Calculated properties

* monoclinic gallium oxide, zinc dopant on a gallium site next to an interstitial lithium atom (Zn_Ga–Liᵢ), charge +1, spin 1/2, on the Ga site with 4 O at a mean 1.84 Å, about C1 symmetry, nucleus: Ga with 4 O at 1.82 to 1.89 Å, 3.24 Å from the atom with the most spin: r2SCAN on HSE06 geometries (remark: the isotropic part lacks core polarization; in a test radical the isotropic part was over 25% off the all-electron value) A_iso(⁶⁹Ga) -39.6 MHz, dipolar hyperfine coupling T(⁶⁹Ga) (A∥ = A_iso + 2T) -0.69 MHz
* wurtzite GaN in P63mc, Fe on Ga's site next to O on N's site, charge +1, spin 5/2, about Cs symmetry, nucleus: Ga with 4 N at 1.94 to 1.95 Å, 3.2 Å from the atom with the most spin: HSE (remark: the isotropic part lacks core polarization) A_iso(⁶⁹Ga) 5.73 MHz, dipolar hyperfine coupling T(⁶⁹Ga) (A∥ = A_iso + 2T) 1.29 MHz